Computed values

| Formula | Space group | System | Functional | Shortest Cl-Cu distance [Å] | Displacement of Cl off the lattice site [Å] |
|---|---|---|---|---|---|
| Cu (copper) | Fm3̄m, #225 | W-Cl complex formed by replacing two Cu atoms with one W and one Cl, 4.55 Å pair in a 108-site cell, parent sites 4.37 Å apart, 2 host atoms common to both first shells | r2SCAN | 2.50 | 0.16 |